With anisotropic Eliashberg theory in r2SCAN, we obtain for CuCdSb (space group F-43m) a Tc (anisotropic Eliashberg, r2SCAN) of 0.0 K.
With r2SCAN, we obtain for trigonal Bi1 F1 I2 La1 (space group No. 156) a formation enthalpy of -2.2 eV per atom.
With r2SCAN, we obtain for CaPt2B (space group P6222) a total magnetic moment per atom of 0.0 Bohr magnetons per atom.
With HSE06, we obtain for orthorhombic Au1 Cs4 Sb1 (space group No. 63) a theoretical energy band gap of 0.6 eV.
With PBEsol, we obtain for hexagonal Al3 Cu1 Ge2 La3 (space group No. 189) a volume of 22 Å³/atom.
Calculations on orthorhombic Ag1 S3 Ta1 (space group No. 63) with HSE06 yield a theoretical energy band gap of 0.4 eV.
With r2SCAN+rVV10, we obtain for hexagonal Ga2 N2 Ta1 (space group No. 194) (remark: the magnetic order is undecided) a total magnetic moment per atom of 0.1 Bohr magnetons per atom.
With r2SCAN, we obtain for rhombohedral H3 Sc1 Ti1 (space group No. 160) a ρph(300 K) along the best-conducting direction (r2SCAN) of 35.65 uOhm cm, a r2SCAN electrical resistivity anisotropy ratio (max/min) of 2.44, an electrical resistivity due to phonon scattering at 77 K, calculated with Ziman's formula and the r2SCAN functional of 6.41 uOhm cm, a relative temperature coefficient of the electron-phonon resistivity, d(ln ρ)/dT, at 300 K of 0.386 % per K, a Drude relaxation time at 300 K (r2SCAN) of 8.6 fs and a plasma energy ħω_p (r2SCAN) of 3.58 eV.
With r2SCAN+rVV10, we obtain for rhombohedral In3 Te4 (space group No. 166) a density ρ of 6.55 g cm⁻³, an energy relative to the most stable decomposition products of 23 meV per atom, an E_coh of 2.97 eV per atom and a Fermi-level density of states of 0.18 per eV per atom.
With r2SCAN+rVV10, we obtain for tetragonal Ta1 Te1 V1 (space group No. 129) a density ρ of 9.85 g cm⁻³, an E_coh of 5.42 eV per atom and a Fermi-level density of states of 0.397 per eV per atom.
Calculations on BaCuH3 (space group Pm-3m) with r2SCAN+rVV10 yield a total magnetic moment per atom of 0.0 Bohr magnetons per atom.
With r2SCAN+rVV10, we obtain for Mg4As2S (space group Fd-3m) a CBM effective mass of 0.23 m0.